{"formula": "epsilon-FeSi", "xc": "DFT (PBE)", "density [g/cm³]": 6.33, "energy above competing phases [meV/atom]": -98, "cohesive energy [eV/atom]": 5.25, "lab value": "density = 6.1 g/cm³"}
{"formula": "RhSnTa", "sg": "P6_3mc, No. 186", "xc": "r2SCAN meta-GGA", "density [g/cm³]": 12.14, "energy above competing phases [meV/atom]": 224, "cohesive energy [eV/atom]": 5.85, "states at Fermi level [per eV per atom]": 0.21}
{"formula": "BeIrSiV5", "sg": "Pmm2, No. 25", "case": "no spin", "xc": "r2SCAN meta-GGA", "density [g/cm³]": 8.07, "cohesive energy [eV/atom]": 5.35, "states at Fermi level [per eV per atom]": 0.423}
{"formula": "Rb2Ba(O2)2", "sg": "Fddd", "xc": "r2SCAN meta-GGA", "density [g/cm³]": 3.73, "cohesive energy [eV/atom]": 3.64}
{"formula": "Cl6Cs2TiV", "sg": "P-3m1, No. 164", "xc": "r²SCAN+U", "density [g/cm³]": 3.32, "energy above competing phases [meV/atom]": 21}
{"formula": "CdNa2Sn", "sg": "F-43m, No. 216", "xc": "r2SCAN meta-GGA", "density [g/cm³]": 4.85, "energy above competing phases [meV/atom]": 28, "cohesive energy [eV/atom]": 1.87, "states at Fermi level [per eV per atom]": 0.03}
{"formula": "Pt5Y", "sg": "F-43m, No. 216", "xc": "r2SCAN meta-GGA", "density [g/cm³]": 16.96, "energy above competing phases [meV/atom]": 70, "cohesive energy [eV/atom]": 6.09, "states at Fermi level [per eV per atom]": 0.85}
{"formula": "Hf3Nb2Ga3Si", "sg": "P63/mcm", "xc": "r2SCAN meta-GGA", "density [g/cm³]": 10.09, "cohesive energy [eV/atom]": 5.60, "states at Fermi level [per eV per atom]": 0.56}
{"formula": "K2Ni3S4", "sg": "Fddd, No. 70", "xc": "r²SCAN+rVV10", "density [g/cm³]": 3.50, "energy above competing phases [meV/atom]": -56, "cohesive energy [eV/atom]": 4.07}
{"formula": "CrMn2NbO6", "sg": "R3, No. 146", "xc": "r²SCAN+U", "density [g/cm³]": 5.20}
{"formula": "FeO3Sb", "sg": "R-3, No. 148", "xc": "r²SCAN+rVV10", "density [g/cm³]": 5.03, "energy above competing phases [meV/atom]": 67, "cohesive energy [eV/atom]": 4.78}
{"formula": "Ba2FeMoO6", "sg": "I4/mmm", "xc": "r²SCAN+U", "density [g/cm³]": 6.42, "energy above competing phases [meV/atom]": -6}
{"formula": "CdCl2-type Cl2Ni", "xc": "r2SCAN meta-GGA", "density [g/cm³]": 3.44, "energy above competing phases [meV/atom]": -374, "cohesive energy [eV/atom]": 3.49, "lab value": "density = 3.544 g/cm³, cohesive energy = 3.37 eV per atom (heats of formation)"}
{"formula": "BaCaCu", "sg": "R-3m, No. 166", "xc": "r2SCAN meta-GGA", "density [g/cm³]": 3.53, "cohesive energy [eV/atom]": 2.71}
{"formula": "AsFe6Ga3", "sg": "P-6m2, No. 187", "xc": "r2SCAN meta-GGA", "density [g/cm³]": 7.27, "energy above competing phases [meV/atom]": 174, "cohesive energy [eV/atom]": 3.96, "states at Fermi level [per eV per atom]": 0.52}
{"formula": "Ni3Te", "sg": "I4/mmm", "xc": "r²SCAN+rVV10", "density [g/cm³]": 8.03, "cohesive energy [eV/atom]": 4.35, "states at Fermi level [per eV per atom]": 1.161}